Computed values

| Compound | Space group | Case | Method | Result |
|---|---|---|---|---|
| monoclinic Co1 Ru3 Si4 | Pm | -1.5% uniaxial strain along [100] | CHGNet 0.3.0 (machine-learned potential) | total energy per atom referenced to zero strain 0.782 meV/atom; σ_uniaxial (tensile > 0) -1.197 GPa |
| Sn2Ge5Si | P3m1 | +2.25% shear strain between [11-20] and [1-100] | GFN1-xTB (tight binding) | total energy per atom referenced to zero strain 0.890 meV/atom; shear stress component 0.502 GPa |
| trigonal Al3 As1 P2 | P3m1 | -0.5% uniaxial strain along [0001] | SevenNet-l3i5+D3(BJ) (machine-learned potential) | total energy per atom referenced to zero strain 0.213 meV/atom; σ_uniaxial (tensile > 0) -0.656 GPa |
| hexagonal N3 Nb1 Ta2 | P-6 | -0.5% biaxial strain in the (0001) plane | SevenNet-l3i5 (machine-learned potential) | total energy per atom referenced to zero strain 0.973 meV/atom; ⟨σ∥⟩ (tension positive) -2.664 GPa |